Calculated properties

## Hg₃Se₂Te [P3m1]
Stillinger-Weber (force field) results
bulk modulus: 47 GPa